Computed values

According to r2SCAN+rVV10, hexagonal ScAs₃S₆ (space group #173) has a theoretical density of 2.97 g/cm3, an energy above the convex hull of competing phases of 102 meV per atom and an energy of cohesion of 3.77 eV atom⁻¹. According to r2SCAN+rVV10, monoclinic Ge₃Se₇ (space group #9) has a theoretical density of 4.50 g/cm3, an energy above the convex hull of competing phases of 12 meV per atom and an energy of cohesion of 3.37 eV atom⁻¹. Experimentally, Ge3Se7 (amorphous, glass) has a density of 4.277 g/cm³ (ultrasonic). According to r2SCAN meta-GGA, Co8GeS8 (space group Fm-3m) has a theoretical density of 5.01 g/cm3, an energy above the convex hull of competing phases of 160 meV per atom, an energy of cohesion of 4.17 eV atom⁻¹ and a DOS at the Fermi level of 0.89 per eV per atom. According to r2SCAN+rVV10, monoclinic YSnVS₅ (space group #11) has a theoretical density of 4.07 g/cm3, an energy above the convex hull of competing phases of 37 meV per atom and an energy of cohesion of 4.82 eV atom⁻¹. At the r2SCAN meta-GGA level, K4LiSn2N3 (space group P31m) shows a theoretical density of 3.59 g/cm3, an energy above the convex hull of competing phases of 271 meV per atom and an energy of cohesion of 2.61 eV atom⁻¹. According to r2SCAN+U+rVV10, orthorhombic MnFe₄In₅O₁₅ (space group #63) has a theoretical density of 6.20 g/cm3 and an energy above the convex hull of competing phases of 9 meV per atom. At the r2SCAN meta-GGA level, Zn2Al2O5 (space group I212121) shows a theoretical density of 5.14 g/cm3, an energy above the convex hull of competing phases of 81 meV per atom and an energy of cohesion of 5.24 eV atom⁻¹. According to r2SCAN meta-GGA, ScGeNbO6 (space group Pna21) has a theoretical density of 4.50 g/cm3, an energy above the convex hull of competing phases of 68 meV per atom and an energy of cohesion of 6.27 eV atom⁻¹. According to r2SCAN+rVV10, monoclinic Mn₂Sc₂S₅ (space group #8) has a theoretical density of 3.17 g/cm3, an energy above the convex hull of competing phases of 19 meV per atom and an energy of cohesion of 5.13 eV atom⁻¹. At the r2SCAN+rVV10 level, InGaS3 (space group Cmc21) shows a theoretical density of 4.18 g/cm3, an energy above the convex hull of competing phases of -9 meV per atom and an energy of cohesion of 3.77 eV atom⁻¹. At the r2SCAN meta-GGA level, orthorhombic Mg₃RuO₅ (space group #47) shows a theoretical density of 3.89 g/cm3, an energy above the convex hull of competing phases of 249 meV per atom, an energy of cohesion of 4.98 eV atom⁻¹ and a DOS at the Fermi level of 0.13 per eV per atom. According to r2SCAN meta-GGA, orthorhombic PdHf₂O₆ (space group #62) has a theoretical density of 9.23 g/cm3, an energy above the convex hull of competing phases of 30 meV per atom and an energy of cohesion of 6.42 eV atom⁻¹. At the r2SCAN meta-GGA level, orthorhombic Sc₂O₃ (space group #62) (no spin) shows a theoretical density of 4.05 g/cm3 and an energy of cohesion of 7.10 eV atom⁻¹. Experiment gives Sc2O3 (D5_3, Ia-3) a density of 3.89 g/cm³. Experiment gives Sc2O3 (Ia-3) a cohesive energy of 7.07 eV per atom (heats of formation). At the r2SCAN+U level, triclinic TiNb₂O₅ (space group #2) shows a theoretical density of 5.47 g/cm3 and an energy above the convex hull of competing phases of 29 meV per atom. At the r2SCAN meta-GGA level, monoclinic As₈O₂₁ (space group #5) (no spin) shows a theoretical density of 4.36 g/cm3 and an energy of cohesion of 3.90 eV atom⁻¹. At the r2SCAN+rVV10 level, Co3MnSe4 (space group I4/mmm) shows a theoretical density of 6.43 g/cm3, an energy above the convex hull of competing phases of 150 meV per atom and an energy of cohesion of 3.97 eV atom⁻¹. According to r2SCAN meta-GGA, orthorhombic K₂Na₂VMo₃O₁₂ (space group #69) has a theoretical density of 4.73 g/cm3, an energy above the convex hull of competing phases of 41 meV per atom, an energy of cohesion of 5.23 eV atom⁻¹ and a DOS at the Fermi level of 0.21 per eV per atom. According to DFT (PBEsol), hexagonal Hf₄Mo₃Mn₅ (space group #187) has a theoretical density of 11.68 g/cm3 and a DOS at the Fermi level of 1.00 per eV per atom. According to r2SCAN+rVV10, triclinic Mo₂OBr₂Cl₄ (space group #2) has a theoretical density of 4.04 g/cm3, an energy above the convex hull of competing phases of 11 meV per atom and an energy of cohesion of 3.75 eV atom⁻¹. According to r2SCAN meta-GGA, triclinic SnGe₅Si (space group #2) has a theoretical density of 5.06 g/cm3, an energy above the convex hull of competing phases of 31 meV per atom and an energy of cohesion of 3.87 eV atom⁻¹. According to r2SCAN+rVV10, orthorhombic B₂O₃ (space group #63) has a theoretical density of 2.44 g/cm3 and an energy of cohesion of 6.77 eV atom⁻¹. Measurements on B2O3 (amorphous, glass) find a density of 1.83 g/cm³ (water-free reference density). Measurements on B2O3 (phase not stated) find a cohesive energy of 6.467 eV per atom (heats of formation). According to r2SCAN+rVV10, Cd2AsSe4F (space group P21/m) has a theoretical density of 4.98 g/cm3, an energy above the convex hull of competing phases of 97 meV per atom and an energy of cohesion of 2.87 eV atom⁻¹. According to r2SCAN meta-GGA, rhombohedral MnRu₄ (space group #166) has a theoretical density of 11.29 g/cm3, an energy above the convex hull of competing phases of 22 meV per atom, an energy of cohesion of 5.71 eV atom⁻¹ and a DOS at the Fermi level of 0.78 per eV per atom. According to r2SCAN+U, Zn3CoO4 (space group Pmc21) has a theoretical density of 5.59 g/cm3 and an energy above the convex hull of competing phases of 2 meV per atom. At the r2SCAN+rVV10 level, PtSnCO6 (space group P21) shows a theoretical density of 6.52 g/cm3, an energy above the convex hull of competing phases of 53 meV per atom and an energy of cohesion of 5.10 eV atom⁻¹. According to r2SCAN+rVV10, trigonal WSb₂Se₅ (space group #143) has a theoretical density of 6.75 g/cm3, an energy above the convex hull of competing phases of 41 meV per atom and an energy of cohesion of 3.81 eV atom⁻¹. According to r2SCAN meta-GGA, trigonal Ni₂C (space group #164) has a theoretical density of 7.19 g/cm3, an energy above the convex hull of competing phases of 28 meV per atom, an energy of cohesion of 5.61 eV atom⁻¹ and a DOS at the Fermi level of 0.76 per eV per atom. At the r2SCAN meta-GGA level, tetragonal Sr₈CaAu₆O₁₂ (space group #114) shows a theoretical density of 6.94 g/cm3 and an energy of cohesion of 4.69 eV atom⁻¹. According to r2SCAN meta-GGA, monoclinic SiAs₂Se₅ (space group #12) has a theoretical density of 4.41 g/cm3, an energy above the convex hull of competing phases of 39 meV per atom and an energy of cohesion of 3.13 eV atom⁻¹. According to r2SCAN meta-GGA, Ca2PdZrO6 (space group R3) has a theoretical density of 4.74 g/cm3, an energy above the convex hull of competing phases of 69 meV per atom and an energy of cohesion of 5.67 eV atom⁻¹. At the r2SCAN meta-GGA level, monoclinic Zr₃Nb₄N₈ (space group #8) shows a theoretical density of 7.12 g/cm3, an energy above the convex hull of competing phases of 54 meV per atom, an energy of cohesion of 6.91 eV atom⁻¹ and a DOS at the Fermi level of 0.04 per eV per atom. At the r2SCAN meta-GGA level, orthorhombic Mn₆SiB₂ (space group #71) shows a theoretical density of 6.66 g/cm3, an energy above the convex hull of competing phases of 84 meV per atom, an energy of cohesion of 4.29 eV atom⁻¹ and a DOS at the Fermi level of 0.43 per eV per atom.